Calculated properties

With G0W0@ωB97X-D3(BJ)//ωB97X-D3(BJ), we obtain for gaseous Ge(OMe)4 (name: tetramethoxygermane) (remark: not checked against measurements) an ionisation energy of occupied level 10, counted from the highest, degenerate levels grouped of 22.3 eV, an ionisation energy of occupied level 11, counted from the highest, degenerate levels grouped of 22.8 eV, an ionisation energy of occupied level 12, counted from the highest, degenerate levels grouped of 30.7 eV and an ionisation energy of occupied level 13, counted from the highest, degenerate levels grouped of 31.6 eV.

Calculations on gaseous GeH3(NMe2) (name: (dimethylamino)germane) with G0W0@ωB97X-D3(BJ)//ωB97X-D3(BJ) (remark: not checked against measurements) yield an ionisation energy of occupied level 10, counted from the highest, degenerate levels grouped of 20.6 eV, an ionisation energy of occupied level 11, counted from the highest, degenerate levels grouped of 22.9 eV and an ionisation energy of occupied level 12, counted from the highest, degenerate levels grouped of 27.6 eV.

Calculations on gaseous BFCl2 (name: dichlorofluoroborane) with G0W0@ωB97X-D3(BJ)//ωB97X-D3(BJ) (remark: not checked against measurements) yield an ionisation energy of occupied level 10, counted from the highest, degenerate levels grouped of 26.1 eV, an ionisation energy of occupied level 11, counted from the highest, degenerate levels grouped of 26.9 eV and an ionisation energy of occupied level 12, counted from the highest, degenerate levels grouped of 38.9 eV.

With G0W0@ωB97X-D3(BJ)//ωB97X-D3(BJ), we obtain for gaseous Me2S2 (name: dimethyl disulfide) (remark: not checked against measurements) an ionisation energy of occupied level 10, counted from the highest, degenerate levels grouped of 21.9 eV, an ionisation energy of occupied level 11, counted from the highest, degenerate levels grouped of 24.0 eV and an ionisation energy of occupied level 12, counted from the highest, degenerate levels grouped of 25.4 eV.